{"compound": "InSc₂Te₂Y", "space_group": "P4mm", "system": "+1.6% equibiaxial strain in (001)", "method": "r2SCAN", "density of states within about 0.2 eV of the Fermi level [states/eV per atom]": 0.871, "energy relative to the unstrained cell [meV/atom]": 3.077, "mean in-plane stress, positive in tension [GPa]": 1.326}
{"compound": "LaTiPt2Al", "space_group": "I-4m2", "system": "on the lattice of SrTiPt2Al", "method": "HSE06", "density of states within about 0.2 eV of the Fermi level [states/eV per atom]": 0.798}
{"compound": "CuNiY", "space_group": "P6̄m2", "method": "r2SCAN", "density of states within about 0.2 eV of the Fermi level [states/eV per atom]": 0.659, "mean Fermi velocity [10⁵ m/s]": 4.158, "Drude plasma energy (mean over directions) [eV]": 4.683, "Drude plasma energy (in the basal plane) [eV]": 4.930, "Drude plasma energy (along c) [eV]": 4.145, "resistivity times mean free path, ρλ (mean over directions) [10⁻¹⁶ Ω m²]": 11.14}
{"compound": "NbRu₃", "space_group": "Pmm2", "method": "LDA", "density of states within about 0.2 eV of the Fermi level [states/eV per atom]": 1.045, "mean Fermi velocity [10⁵ m/s]": 3.643}
{"compound": "InNNd₃", "space_group": "Pm3̄m", "method": "r2SCAN", "density of states within about 0.2 eV of the Fermi level [states/eV per atom]": 3.578, "spin polarisation near the Fermi level [%]": 78.13, "largest spin moment on one atom [μB]": 3.284}
{"compound": "rock-salt hafnium monocarbide", "method": "r2SCAN", "density of states within about 0.2 eV of the Fermi level [states/eV per atom]": 0.121}
{"compound": "AuNiTi₂", "space_group": "P4mm", "system": "-2.4% equibiaxial strain in (100)", "method": "LDA", "density of states within about 0.2 eV of the Fermi level [states/eV per atom]": 0.746, "mean Fermi velocity [10⁵ m/s]": 2.978, "energy relative to the unstrained cell [meV/atom]": 10.09, "mean in-plane stress, positive in tension [GPa]": -4.508}
{"compound": "Au₃V", "space_group": "Pm3̄m", "method": "MS1", "density of states within about 0.2 eV of the Fermi level [states/eV per atom]": 0.498, "mean Fermi velocity [10⁵ m/s]": 5.121, "spin polarisation near the Fermi level [%]": 3.75, "largest spin moment on one atom [μB]": 2.386}
{"compound": "NiRh", "space_group": "P4/mmm", "method": "HSE06", "density of states within about 0.2 eV of the Fermi level [states/eV per atom]": 0.861, "mean Fermi velocity [10⁵ m/s]": 5.036}
{"compound": "Mo₂Ti₂Zr", "space_group": "R3̄m", "method": "HSE06", "density of states within about 0.2 eV of the Fermi level [states/eV per atom]": 0.705}
{"compound": "AgAuSn", "space_group": "R3̄m", "method": "PBEsol", "density of states within about 0.2 eV of the Fermi level [states/eV per atom]": 0.302, "shear modulus (Hill average) [GPa]": 18.84, "Young's modulus (Hill average) [GPa]": 52.55, "Drude plasma energy (mean over directions) [eV]": 5.630, "Drude plasma energy (in the basal plane) [eV]": 6.093, "Drude plasma energy (along c) [eV]": 4.567}
{"compound": "AlNb₃SnV₃", "space_group": "R3", "method": "r2SCAN", "density of states within about 0.2 eV of the Fermi level [states/eV per atom]": 1.356}
{"compound": "AgSiY", "space_group": "P6̄m2", "method": "PBEsol", "density of states within about 0.2 eV of the Fermi level [states/eV per atom]": 0.485, "mean Fermi velocity [10⁵ m/s]": 5.383, "shear modulus (Hill average) [GPa]": 53.98, "Young's modulus (Hill average) [GPa]": 135.8, "elastic constant C11 [GPa]": 210.2, "elastic constant C12 [GPa]": 70.17}
{"compound": "NbTiZn", "space_group": "Imm2", "system": "lattice fixed to that of TiNbAl", "method": "r2SCAN+SOC", "density of states within about 0.2 eV of the Fermi level [states/eV per atom]": 0.652, "mean Fermi velocity [10⁵ m/s]": 3.458}
{"compound": "NiAs-type aluminum arsenide", "system": "ε_biax = +2.4% in the (0001) plane, all other strains zero", "method": "LDA", "density of states within about 0.2 eV of the Fermi level [states/eV per atom]": 0.194, "mean Fermi velocity [10⁵ m/s]": 7.020, "energy relative to the unstrained cell [meV/atom]": 12.23, "mean in-plane stress, positive in tension [GPa]": 4.503}
{"compound": "Zr2PdBi3", "space_group": "P-4m2", "method": "optB88-vdW", "density of states within about 0.2 eV of the Fermi level [states/eV per atom]": 0.617}